First-principles data

F/SiO$_2$(101) (α-cristobalite, F coverage 4.9 nm⁻²), one impact of a neutral 50 eV Ar atom, incident along the normal, on a line that passes 0.67 Å from F 0.9 Å above the top and 1.21 Å from Si 0.6 Å below the top, slab at 0 K, depths below the host's highest atom, negative above it | r2SCAN molecular dynamics (remark: one trajectory, not a mean) | instantaneous penetration depth of the projectile at 0.8 fs: -4.07 angstrom | instantaneous penetration depth of the projectile at 5 fs: -3.42 angstrom | instantaneous penetration depth of the projectile at 9.2 fs: -2.77 angstrom | instantaneous penetration depth of the projectile at 13.4 fs: -2.15 angstrom | instantaneous penetration depth of the projectile at 16.1 fs: -1.82 angstrom | instantaneous penetration depth of the projectile at 19.2 fs: -1.51 angstrom
clean Si(100)-p(2×2) with buckled dimers, one impact of a neutral 75 eV Ar atom, incident along the normal, on a line that passes 1.79 Å from Si at the top and 0.84 Å from Si 1.4 Å below the top, slab at 0 K, depths below the host's highest atom, negative above it | r2SCAN molecular dynamics (remark: the slab is thin for this impact; one trajectory, not a mean) | instantaneous penetration depth of the projectile at 0.7 fs: -3.32 angstrom | instantaneous penetration depth of the projectile at 4.1 fs: -2.67 angstrom | instantaneous penetration depth of the projectile at 7.5 fs: -2.02 angstrom | instantaneous penetration depth of the projectile at 11 fs: -1.37 angstrom | instantaneous penetration depth of the projectile at 14.4 fs: -0.72 angstrom | instantaneous penetration depth of the projectile at 18 fs: -0.08 angstrom